{"formula": "CdHg3Te4", "sg": "R3m", "case": "In substituting for Hg (site 2 of 3), 1 in 12", "xc": "HSE06", "calculated energy separation between the highest filled and lowest empty states [eV]": 0.000}
{"formula": "Pb4Sn4Se2SbTe5", "sg": "Cm", "case": "close pair", "xc": "HSE06", "calculated energy separation between the highest filled and lowest empty states [eV]": 0.000}
{"formula": "double perovskite lanthanum zinc titanate", "case": "Cl substituting for O (site 3 of 3), substituted fraction x = 1/24", "xc": "r²SCAN50", "calculated energy separation between the highest filled and lowest empty states [eV]": 6.053, "total magnetic moment per cell [μ_B]": 1, "largest single-site spin moment (m_max) [μ_B]": 0.757}
{"formula": "Y3Sc5N8", "sg": "P2/m", "case": "neutral Sc-on-Y antisite defect (site 3 of 3), 32-atom supercell", "xc": "LDA (VWN)", "calculated energy separation between the highest filled and lowest empty states [eV]": 0.027}
{"formula": "LaCu4In", "sg": "F-43m", "xc": "r²SCAN+D3(BJ)-ATM", "calculated energy separation between the highest filled and lowest empty states [eV]": 0.111}
{"formula": "ZrTi2SnSe8", "case": "2D sheet", "xc": "LDA", "calculated energy separation between the highest filled and lowest empty states [eV]": 0.000}
{"formula": "InGaP2", "sg": "R3m", "case": "neutral P-on-In antisite (site 1 of 4), 48-atom cell", "xc": "HSE06", "calculated energy separation between the highest filled and lowest empty states [eV]": 0.442, "total magnetic moment per cell [μ_B]": 0.000, "largest single-site spin moment (m_max) [μ_B]": 0.000}
{"formula": "AuAgTe4", "sg": "P2/c", "xc": "r²SCAN+rVV10", "calculated energy separation between the highest filled and lowest empty states [eV]": 0.000}
{"formula": "HgGa4As4S", "sg": "Cm", "case": "neutral Ga vacancy (site 3 of 4), 30-atom supercell", "xc": "SCAN+rVV10", "calculated energy separation between the highest filled and lowest empty states [eV]": 0.000}
{"formula": "InGaBAs3", "sg": "P1", "case": "Fe substituting for Ga (site 2 of 2), substituted fraction x = 1/4", "xc": "PBEsol", "calculated energy separation between the highest filled and lowest empty states [eV]": 0.000}
{"formula": "Ge7C", "sg": "Imm2", "xc": "PBEsol+D3", "calculated energy separation between the highest filled and lowest empty states [eV]": 0.000}
{"formula": "rock-salt tin(II) selenide", "case": "Te substituting for Se, substituted fraction x = 1/16", "xc": "HSE06", "calculated energy separation between the highest filled and lowest empty states [eV]": 0.026}